Computed values

| crystal | symmetry | case | method | remark | result |
|---|---|---|---|---|---|
| the reaction Ni(acac)* + H* → Ni* + Hacac* on Al-terminated Ni2Al3(10-11) | - | Hacac: acetylacetone (enol), acac: acetylacetonate | harmonic transition-state theory on r²SCAN+rVV10//rev-vdW-DF2 | the same calculation in rev-vdW-DF2 missed its lab check on barriers; the barrier may be far too high, as the path may not begin at the reactant's lowest pose; only an estimate, as no saddle converged | log10 of the forward rate constant in site⁻¹ s⁻¹ at 200 °C and unit coverages -10.1; log10 of the forward rate constant in site⁻¹ s⁻¹ at 300 °C and unit coverages -6.0; log10 of the forward rate constant in site⁻¹ s⁻¹ at 400 °C and unit coverages -3.2; log10 of the reverse rate coefficient in s⁻¹ per surface site at 300 °C, for unit coverages of the reacting species 3.9 |
| diffusion of the substitutional Mn–V_Ru complex along the [1-10]-axis Σ3 (112) symmetric tilt grain boundary of RuAl (CsCl type) | - | - | GGA-PBEsol | not checked against measurements | segregation energy relative to the same defect in bulk RuAl (negative = favourable) -0.29 eV |
| wurtzite BeO | - | Fe interstitial | r²SCAN with HSE06 band edges | a lower state may be missing; less sure for a partly filled d or f shell; the host's gap may be too narrow | (+1/0) CTL above the VBM 6.27 eV; (+1/0) CTL below the CBM 3.30 eV |
| NZr | Fm-3m | under [111] uniaxial tensile stress | r²SCAN | - | true stress in tension at 1% strain 3.28 GPa; true stress in tension at 2.5% strain 8.22 GPa; true stress in tension at 5% strain 16.3 GPa; true stress in tension at 7.5% strain 24.4 GPa; true stress in tension at 10% strain 32.4 GPa; true stress in tension at 12.5% strain 40.1 GPa |